Simulation summary

When an O atom (bonded to 2 Ga and 1 Zn at 1.82 to 1.97 Å) in a-InGaZnO (In:Ga:Zn = 1:2:1) (quenched sample no. 3, free of defects) is calculated with LAK on r²SCAN geometries (remark: such values missed their lab check; a learned potential made the glass), the ¹⁷O QCC (C_Q) is 5.09 MHz.
We ran RPBE on Rh (Fm-3m) (in shear on (111) along [1-10], other stresses relaxed) and found that its τ_true at shear strain γ = 1.4% is 1.77 GPa, its τ_true at shear strain γ = 3.5% is 4.38 GPa, its τ_true at shear strain γ = 7% is 8.29 GPa, its τ_true at shear strain γ = 10.5% is 11.2 GPa, its τ_true at shear strain γ = 12.2% is 12.1 GPa and its τ_true at shear strain γ = 14% is 12.6 GPa.
We ran LAK on r²SCAN geometries on an O atom (bonded to 1 In and 2 Ga; 2.75 Å from the defect) at interstitial H (charge -1; as a hydroxyl; nearest metals Ga at 2.2 Å, Zn at 2.2 Å, Ga at 2.5 Å, Zn at 2.6 Å and In at 3.1 Å) in a-InGaZnO (In:Ga:Zn = 4:2:3) (remark: such values missed their lab check; a learned potential made the glass; metals trap two of the electrons, and in HSE06 such forms are almost never as stable as charge +1; includes a lasting rearrangement of the glass) and found that its ¹⁷O QCC (C_Q) is 3.97 MHz.
When a Zn atom (bonded to 3 O; to 4 O without the defect; 2.76 Å from the defect) at an O vacancy (charge +2; the missing O was bonded to 1 Ga and 3 Zn; nearest metals Zn at 1.8 Å, Ga at 2.0 Å, Zn at 2.8 Å, Zn at 2.8 Å and In at 3.5 Å) in amorphous InGaZnO4 of low density (5.24 g/cm³) is calculated with HSE06 on r²SCAN geometries (remark: such values missed their lab check; a learned potential made the glass; includes a lasting rearrangement of the glass), the ⁶⁷Zn C_Q is 58.6 MHz.